DFT results

[DFT (PBE)] SiGe5P8 (Pm): atomic volume = 23.3 Å^3/atom